Computed values

compound, symmetry, method, wavelength (dip in reflectance) [nm], reflectance (dip in reflectance) [%]
Sn₆Te₃Se₂S, C2/m, r2SCAN+rVV10, 520, 65
La₂CuBi₄, P4̄m2, r2SCAN+rVV10, 580, 41
SmRh3C, Pm-3m, DFT-r2SCAN, 700, 48
AgNi₃O₂F₆, P3̄m1, r2SCAN+U, 420, 2
ScNbFe₂, P4/mmm, DFT-r2SCAN, 510, 50
Sr2Mg4Ga3Al, P-4m2, DFT-r2SCAN, 700, 48
Ti₂Si, P6₃/mmc, DFT-r2SCAN, 400, 45
AgCu₂Se₂, P3̄m1, r2SCAN+rVV10, 640, 11
Mg4Pt2AlSi, P-6m2, DFT-r2SCAN, 480, 43
Eu₃S₄ (trieuropium tetrasulfide), I4̄3d, DFT-r2SCAN, 660, 9
SrNiAgGe₂, I4̄m2, DFT-r2SCAN, 610, 34
ZnAl₄, I4/m, DFT-r2SCAN, 700, 78
Mg₂IrIn₃, P6₃/mmc, DFT-r2SCAN, 610, 54
CaLaY2Bi4, P2/m, r2SCAN+rVV10, 480, 31
Sr2MgPd3Al4, P-4m2, DFT-r2SCAN, 390, 32
La₄Rh₂I, R3̄m, r2SCAN+rVV10, 490, 37